Computed values

## CdGaGeInN4 (#7)
r2SCANh results
E_f: -0.2 eV atom⁻¹

## Li2Pb2Te3 (R-3m)
HSE06+D3 results
E_f: -0.7 eV atom⁻¹

## Mg4N4Zr (#2)
HSE06 results
E_f: -1.0 eV atom⁻¹

## As2Cd3Si2Te4 (#122)
r2SCAN+rVV10 results
E_f: -0.3 eV atom⁻¹

## Ni3Pa (#194)
r²SCAN results
E_f: -0.4 eV atom⁻¹

## N4Si3 (#176)
r²SCAN results
E_f: -1.2 eV atom⁻¹
observed: N4Si3 (β, P63): formation enthalpy = -1.261 eV/atom

## NbWSi4 (P4/mmm)
r²SCAN results
E_f: -0.4 eV atom⁻¹

## Al6HfIr12Sc5 (#164)
r²SCAN results
E_f: -1.1 eV atom⁻¹

## MgMo2N6W (#160)
r²SCAN results
E_f: -0.7 eV atom⁻¹

## Bi2O2S (#58)
r²SCAN results
E_f: -1.0 eV atom⁻¹

## LaLuSc2Te6 (Cmc21)
HSE06 results
E_f: -1.6 eV atom⁻¹

## NaPtGa2Al4 (P4/mmm)
r²SCAN results
E_f: -0.5 eV atom⁻¹

## BaO2Sn (#14)
r²SCAN results
E_f: -2.2 eV atom⁻¹

## C13Si3 (#3)
r2SCAN+rVV10 results
E_f: 0.2 eV atom⁻¹

## GdO6ScW (#33)
r²SCAN results
E_f: -3.2 eV atom⁻¹

## GeSeSnTe (#160)
r²SCAN results
E_f: -0.2 eV atom⁻¹

## Ti2Nb2C3Cl2 (R3m)
vdW-DF3-opt2 results
E_f: -1.1 eV atom⁻¹

## GeMnO6Ti2 (#146)
r2SCAN+U results
E_f: -2.6 eV atom⁻¹

## N7Y2Zr6 (#225)
PBEsol results
E_f: -1.8 eV atom⁻¹

## OTl2 (#186)
rev-vdW-DF2 results
E_f: -0.6 eV atom⁻¹
observed: OTl2 (R-3m): formation enthalpy = -42.24 kcal/mol

## Al2N4SnZn (#7)
r²SCAN results
E_f: -0.9 eV atom⁻¹

## Bi2O7Ti2 (#9)
r²SCAN results
E_f: -2.4 eV atom⁻¹

## AlB4N2Sc3 (#166)
r²SCAN results
E_f: -1.2 eV atom⁻¹

## Ge3Ta5 (#140)
r²SCAN results
E_f: -0.4 eV atom⁻¹